Calculated properties

* MgTi4Ni4ZnGe5 (R3m): HSE06 net magnetization 0.0 Bohr magnetons per atom
* NbRu (P4/mmm): r2SCAN net magnetization 0.2 Bohr magnetons per atom